When V2Sn (I4/mmm, #139) (-1% (100) biaxial strain) is calculated with hybrid DFT (HSE06) (remark: without LO-TO splitting), the top zone-centre optical mode is 289 cm^-1.
When AgZnVO4 (I-4, #82) (+1.6% (100) biaxial strain) is calculated with DFT (r2SCAN) (remark: without LO-TO splitting), the top zone-centre optical mode is 848 cm^-1.
When BaSr5Si2O10 (Fmm2, #42) is calculated with DFT (r2SCAN) (remark: without LO-TO splitting), the top zone-centre optical mode is 939 cm^-1.
When Ra2SrS3 (Immm, #71) is calculated with hybrid DFT (HSE06) (remark: without LO-TO splitting), the top zone-centre optical mode is 211 cm^-1.
When zincblende MgSe (F-43m, #216) (P = 1 GPa) is calculated with PET-OMAD-S (machine-learned potential) (remark: without LO-TO splitting), the top zone-centre optical mode is 275 cm^-1.
When MnPd2In (Fm-3m, #225) is calculated with DFT (PBEsol) (remark: without LO-TO splitting), the top zone-centre optical mode is 189 cm^-1.
When LaSi2 (I4_1/amd, #141) (at the lattice parameters of YSi2) is calculated with DFT (PBEsol) (remark: without LO-TO splitting), the top zone-centre optical mode is 469 cm^-1.
We ran DFT (r2SCAN) on MnCo2Sn (Fm-3m, #225) (+3.38% [110]/[001] shear strain) (remark: without LO-TO splitting) and found that its top zone-centre optical mode is 265 cm^-1.
When Sb6S2Se2Te5 (C2/m, #12) is calculated with r2SCAN+D3(BJ) (remark: without LO-TO splitting), the top zone-centre optical mode is 243 cm^-1.
When Ruddlesden-Popper K3Zn2F7 is calculated with DFT (r2SCAN) (remark: without LO-TO splitting), the top zone-centre optical mode is 438 cm^-1.
We ran DFT (r2SCAN) on AlGa3P4 (P3m1, #156) (remark: without LO-TO splitting) and found that its top zone-centre optical mode is 451 cm^-1.
When TiTaB2 (Amm2, #38) is calculated with hybrid DFT (HSE06) (remark: without LO-TO splitting), the top zone-centre optical mode is 720 cm^-1.
When MoAl4 (R-3m) is calculated with DFT (PBEsol) (remark: without LO-TO splitting), the top zone-centre optical mode is 333 cm^-1.
We ran HSE06+D3(BJ) on 1T-PtSe2 (P-3m1) (+0.75% shear strain between [11-20] and [0001]) (remark: doubtful: it relaxed to a cell whose proportions differ from the given one's by over 8%; without LO-TO splitting) and found that its top zone-centre optical mode is 241 cm^-1.
When Al5P2As2Sb (R3m) is calculated with DFT (PBEsol) (remark: without LO-TO splitting), the top zone-centre optical mode is 444 cm^-1.
When Sc3As2S (Immm) is calculated with PET-OMAD-S (machine-learned potential) (remark: without LO-TO splitting), the top zone-centre optical mode is 291 cm^-1.
When AgCuZnSiSe4 (I-4, #82) (+0.5% (100) biaxial strain) is calculated with DFT (PBEsol) (remark: without LO-TO splitting), the top zone-centre optical mode is 391 cm^-1.
We ran MACE-MPA-0 (machine-learned potential) on MgZnHg2SeTe3 (Pmm2, #25) (remark: without LO-TO splitting) and found that its top zone-centre optical mode is 234 cm^-1.
We ran DFT (PBEsol) on Ca3Sc2O6 (I4/mmm, #139) (P = 6 GPa) (remark: without LO-TO splitting) and found that its top zone-centre optical mode is 743 cm^-1.
We ran DFT (r2SCAN) on Ga3AlP2As2 (P3m1, #156) (remark: without LO-TO splitting) and found that its top zone-centre optical mode is 423 cm^-1.
We ran DFT (r2SCAN) on BeZnSi2Sb4 (I-4, #82) (remark: without LO-TO splitting) and found that its top zone-centre optical mode is 469 cm^-1.
We ran PET-OMat-S (machine-learned potential) on In2AlAs2N (Imm2, #44) (remark: without LO-TO splitting) and found that its top zone-centre optical mode is 408 cm^-1.
When MgPd3Co2 (P-3m1, #164) is calculated with EAM (force field) (remark: without LO-TO splitting), the top zone-centre optical mode is 381 cm^-1.
We ran LDA+SOC on In4Sb3Bi (P-43m, #215) (+3% (001) biaxial strain) (remark: without LO-TO splitting) and found that its top zone-centre optical mode is 167 cm^-1.